HSE06 predicts that C3 Nb3 Ta1 (Cmcm, orthorhombic) has a ΔHf of -0.68 eV per atom.
r²SCAN+D3(BJ) gives Ag1 Sc1 Se2 (P2_12_12_1, orthorhombic) (remark: doubtful: it includes the strain energy of another functional's geometry) a ΔHf of -1.28 eV per atom.
r2SCAN predicts that Al2 Ba1 Se4 (Cccm, orthorhombic) has a ΔHf of -1.53 eV per atom.
mBEEF predicts that an atomically thin sheet of Ga1 Hg1 I1 Te1 (P3m1, trigonal) (1 layer) (remark: doubtful: it includes the strain energy of another functional's geometry) has a ΔHf of -0.38 eV per atom.
LDA gives ordered ZnSnP1.5As0.5 (C2, monoclinic) (remark: doubtful: it includes the strain energy of another functional's geometry) a ΔHf of -0.17 eV per atom.
MS1 predicts that MgVO3 (Cmcm) (remark: doubtful: it includes the strain energy of another functional's geometry) has a ΔHf of -2.74 eV per atom.
MACE-MPA-0 (machine-learned potential) predicts that Mo4 Nb1 W1 (Cmm2, orthorhombic) has a ΔHf of -0.04 eV per atom.
LDA predicts that Al1 Ru3 Sc2 (Cmmm, orthorhombic) (remark: doubtful: it includes the strain energy of another functional's geometry) has a ΔHf of -0.54 eV per atom.
r²SCAN+rVV10 predicts that Cl4 Cs2 F2 Mn1 (I4/mmm, tetragonal) (remark: doubtful: it includes the strain energy of another functional's geometry) has a ΔHf of -2.22 eV per atom.
HSE06 gives ordered Sn0.5Ge0.5Se0.125S0.125Te0.75 (P-1, triclinic) a ΔHf of -0.15 eV per atom.
PBEsol gives Ca1 O8 Ti2 W1 (C2/m, monoclinic) a ΔHf of -2.82 eV per atom.
r²SCAN-L predicts that Cu1 Hf4 Ir3 (I4/mmm, tetragonal) has a ΔHf of -0.80 eV per atom.
mBEEF gives Ru2 Sn1 U2 (P4/mbm, tetragonal) (remark: doubtful: it includes the strain energy of another functional's geometry) a ΔHf of -0.15 eV per atom.
TM predicts that Ga1 Ru2 W1 (P4/mmm, tetragonal) (remark: doubtful: it includes the strain energy of another functional's geometry) has a ΔHf of -0.24 eV per atom.
BEEF-vdW gives Ca2 In1 Pt2 (C2/c, monoclinic) a ΔHf of -0.87 eV per atom.
SevenNet-l3i5+D3(BJ) (machine-learned potential) gives CaLaAgTe3 (P21/m) a ΔHf of -1.26 eV per atom.